Simulation summary

Crystal & Symmetry & System & Functional & Remark & Result & measured \\
\hline
YBiO4 & I4_1/amd & - & MACE-MPA-0 (machine-learned potential) & doubtful: the cell is unstable against strain in DFT & elastic stiffness coefficient c44 34.39 GPa; Poisson's ratio (Hill) 0.362; polycrystalline longitudinal sound velocity 4.718 km/s; polycrystalline shear wave velocity 2.191 km/s; θ_D from elastic constants 290.2 K & - \\
AgCu2Sn4 & R-3m & - & PET-OMat-S (machine-learned potential) & - & elastic stiffness coefficient c44 22.71 GPa; Poisson's ratio (Hill) 0.365; polycrystalline longitudinal sound velocity 3.312 km/s; polycrystalline shear wave velocity 1.528 km/s; θ_D from elastic constants 182.7 K & - \\
Co4RuSi5 & P4/m & - & SevenNet-l3i5 (machine-learned potential) & doubtful: it relaxed to a cell whose proportions differ from the given one's by over 8% & elastic stiffness coefficient c44 74.44 GPa; Poisson's ratio (Hill) 0.420; polycrystalline longitudinal sound velocity 5.500 km/s; polycrystalline shear wave velocity 2.044 km/s; θ_D from elastic constants 307.2 K & - \\
Pu4BiN3 & Pm-3m & - & DFT-PBEsol & - & elastic stiffness coefficient c44 42.29 GPa; Poisson's ratio (Hill) 0.260; polycrystalline longitudinal sound velocity 3.858 km/s; polycrystalline shear wave velocity 2.196 km/s; θ_D from elastic constants 269.3 K & - \\
wurtzite mercury sulfide & - & - & SOGGA & - & elastic stiffness coefficient c44 13.06 GPa; Poisson's ratio (Hill) 0.384; polycrystalline longitudinal sound velocity 3.280 km/s; polycrystalline shear wave velocity 1.423 km/s; θ_D from elastic constants 163.2 K & HgS (cinnabar, P3121): longitudinal speed of sound 2.4 km/s, transverse speed of sound 1.27 km/s; HgS (phase not stated): Debye temperature 152 K (calorimetric, extrapolated to 0 K) \\
Ba2HfNbSe6 & P4/mmm & - & MACE-MPA-0 (machine-learned potential) & - & elastic stiffness coefficient c44 16.10 GPa; Poisson's ratio (Hill) 0.333; polycrystalline longitudinal sound velocity 3.828 km/s; polycrystalline shear wave velocity 1.914 km/s; θ_D from elastic constants 211.1 K & - \\
V5CuSi2 & P-4m2 & - & PET-OMat-S (machine-learned potential) & - & elastic stiffness coefficient c44 52.05 GPa; Poisson's ratio (Hill) 0.344; polycrystalline longitudinal sound velocity 6.412 km/s; polycrystalline shear wave velocity 3.128 km/s; θ_D from elastic constants 445.5 K & - \\
In4C3 & R-3m & - & SevenNet-0 (machine-learned potential) & - & elastic stiffness coefficient c44 42.37 GPa; Poisson's ratio (Hill) 0.332; polycrystalline longitudinal sound velocity 5.340 km/s; polycrystalline shear wave velocity 2.676 km/s; θ_D from elastic constants 349.9 K & - \\
BeCP2 & I-42d & - & PET-OMat-S (machine-learned potential) & - & elastic stiffness coefficient c44 17.02 GPa; Poisson's ratio (Hill) 0.304; polycrystalline longitudinal sound velocity 5.755 km/s; polycrystalline shear wave velocity 3.052 km/s; θ_D from elastic constants 378.3 K & - \\
CaTiSeO6 & P312 & at the lattice parameters of CaGeSeO6 & SevenNet-l3i5 (machine-learned potential) & - & elastic stiffness coefficient c44 37.22 GPa; Poisson's ratio (Hill) 0.323; polycrystalline longitudinal sound velocity 6.638 km/s; polycrystalline shear wave velocity 3.394 km/s; θ_D from elastic constants 492.2 K & - \\
ordered HgSe0.75Te0.25 & R3m & - & Stillinger-Weber (force field) & - & elastic stiffness coefficient c44 15.68 GPa; Poisson's ratio (Hill) 0.344; polycrystalline longitudinal sound velocity 2.929 km/s; polycrystalline shear wave velocity 1.430 km/s; θ_D from elastic constants 154.9 K & - \\
Pd2Ag & I4/mmm & - & EAM (force field) & - & elastic stiffness coefficient c44 56.60 GPa; Poisson's ratio (Hill) 0.377; polycrystalline longitudinal sound velocity 4.248 km/s; polycrystalline shear wave velocity 1.887 km/s; θ_D from elastic constants 254.7 K & - \\
Sc3Fe2Cu & P4/mmm & - & MACE-MPA-0 (machine-learned potential) & - & elastic stiffness coefficient c44 37.33 GPa; Poisson's ratio (Hill) 0.316; polycrystalline longitudinal sound velocity 5.343 km/s; polycrystalline shear wave velocity 2.772 km/s; θ_D from elastic constants 366.0 K & - \\
molybdenum dioxide & Pa-3 & - & DFT (r2SCAN) & - & elastic stiffness coefficient c44 123.1 GPa; maximum local spin moment 1.893 μB; Poisson's ratio (Hill) 0.314; polycrystalline longitudinal sound velocity 8.026 km/s; polycrystalline shear wave velocity 4.179 km/s; θ_D from elastic constants 636.7 K & - \\
La2Ir3CuZn4 & P-4m2 & - & DFT-PBEsol & - & elastic stiffness coefficient c44 29.20 GPa; Poisson's ratio (Hill) 0.392; polycrystalline longitudinal sound velocity 3.845 km/s; polycrystalline shear wave velocity 1.619 km/s; θ_D from elastic constants 208.2 K & - \\
V7Ge & I4/mmm & - & PET-OMat-S (machine-learned potential) & - & elastic stiffness coefficient c44 30.47 GPa; Poisson's ratio (Hill) 0.398; polycrystalline longitudinal sound velocity 5.810 km/s; polycrystalline shear wave velocity 2.388 km/s; θ_D from elastic constants 337.4 K & - \\
Ca2IrO4 & P4/mmm & - & SevenNet-0 (machine-learned potential) & - & elastic stiffness coefficient c44 19.68 GPa; max. Γ phonon freq. (computed cell) 691.5 cm-1; Poisson's ratio (Hill) 0.323; polycrystalline longitudinal sound velocity 4.340 km/s; polycrystalline shear wave velocity 2.221 km/s; θ_D from elastic constants 304.6 K & - \\
ordered Sn0.8Ge0.2Te & R-3m & - & PET-OMat-S (machine-learned potential) & - & elastic stiffness coefficient c44 38.86 GPa; Poisson's ratio (Hill) 0.269; polycrystalline longitudinal sound velocity 3.320 km/s; polycrystalline shear wave velocity 1.867 km/s; θ_D from elastic constants 195.5 K & Sn0.8Ge0.2Te (alloy, NaCl type, Fm-3m): Debye temperature 130 K (powder, effective value for Sn atoms, cubic phase, p-type, Mössbauer recoilless fraction) \\
ReNi2Pd2Cu3 & P4mm & - & PET-OMat-S (machine-learned potential) & - & elastic stiffness coefficient c44 97.59 GPa; Poisson's ratio (Hill) 0.363; polycrystalline longitudinal sound velocity 4.696 km/s; polycrystalline shear wave velocity 2.180 km/s; θ_D from elastic constants 312.2 K & - \\
Hf4IrRh3As4 & P-43m & - & DFT (r2SCAN) & - & elastic stiffness coefficient c44 76.59 GPa; Poisson's ratio (Hill) 0.335; polycrystalline longitudinal sound velocity 4.735 km/s; polycrystalline shear wave velocity 2.361 km/s; θ_D from elastic constants 298.4 K & - \\
Fe2Ga3 & P-3m1 & - & MACE-MPA-0 (machine-learned potential) & - & elastic stiffness coefficient c44 46.08 GPa; Poisson's ratio (Hill) 0.303; polycrystalline longitudinal sound velocity 4.871 km/s; polycrystalline shear wave velocity 2.589 km/s; θ_D from elastic constants 352.1 K & - \\
KRhS2 & R3m & - & PET-OMAD-S (machine-learned potential) & - & elastic stiffness coefficient c44 30.76 GPa; Poisson's ratio (Hill) 0.285; polycrystalline longitudinal sound velocity 5.162 km/s; polycrystalline shear wave velocity 2.831 km/s; θ_D from elastic constants 348.9 K & - \\
FeCo5Pd & R3m & - & EAM (force field) & - & elastic stiffness coefficient c44 50.47 GPa; Poisson's ratio (Hill) 0.353; polycrystalline longitudinal sound velocity 5.129 km/s; polycrystalline shear wave velocity 2.442 km/s; θ_D from elastic constants 358.7 K & - \\
Hg3ZnS2Se2 & P3m1 & - & MACE-MPA-0 (machine-learned potential) & - & elastic stiffness coefficient c44 11.85 GPa; Poisson's ratio (Hill) 0.366; polycrystalline longitudinal sound velocity 2.989 km/s; polycrystalline shear wave velocity 1.374 km/s; θ_D from elastic constants 153.4 K & - \\
LaH2Cl & R-3m & - & PET-OMAD-S+D3(BJ) (machine-learned potential) & - & elastic stiffness coefficient c44 11.77 GPa; Poisson's ratio (Hill) 0.309 & - \\
Cd4S2SeTe & P3m1 & - & PET-MAD-S 1.6 (machine-learned potential) & - & elastic stiffness coefficient c44 13.44 GPa; Poisson's ratio (Hill) 0.358; polycrystalline longitudinal sound velocity 3.682 km/s; polycrystalline shear wave velocity 1.733 km/s; θ_D from elastic constants 190.2 K & - \\
Hf4Cr2IrRh & P4/mmm & - & SevenNet-l3i5 (machine-learned potential) & - & elastic stiffness coefficient c44 19.10 GPa; Poisson's ratio (Hill) 0.428; polycrystalline longitudinal sound velocity 3.793 km/s; polycrystalline shear wave velocity 1.342 km/s; θ_D from elastic constants 176.3 K & - \\
BaGe3O4 & P-62c & - & MACE-MPA-0 (machine-learned potential) & - & elastic stiffness coefficient c44 24.87 GPa; Poisson's ratio (Hill) 0.293 & - \\
Li3In & I4/mmm & at the lattice parameters of Pd3In & DFT (r2SCAN) & - & elastic stiffness coefficient c44 43.69 GPa & - \\
CuSiSbS & R3m & - & MACE-MPA-0+D3(BJ) (machine-learned potential) & - & elastic stiffness coefficient c44 19.29 GPa; Poisson's ratio (Hill) 0.324; polycrystalline longitudinal sound velocity 4.488 km/s; polycrystalline shear wave velocity 2.288 km/s; θ_D from elastic constants 275.4 K & - \\
MgMnSi & P4/nmm & - & hybrid DFT (HSE06) & doubtful & elastic stiffness coefficient c44 40.95 GPa; Poisson's ratio (Hill) 0.218; polycrystalline longitudinal sound velocity 5.996 km/s; polycrystalline shear wave velocity 3.602 km/s; θ_D from elastic constants 452.8 K & - \\
cadmium selenide & P6_3/mmc & - & PET-OMat-S (machine-learned potential) & - & elastic stiffness coefficient c44 2.65 GPa; Poisson's ratio (Hill) 0.431; polycrystalline longitudinal sound velocity 3.301 km/s; polycrystalline shear wave velocity 1.147 km/s; θ_D from elastic constants 134.4 K & CdSe (P63mc): Poisson's ratio 0.37, longitudinal speed of sound 3.86 km/s (300 K), transverse speed of sound 1.54 km/s (single crystal, 300 K, piezoelectrically active shear mode), Debye temperature 181 K \\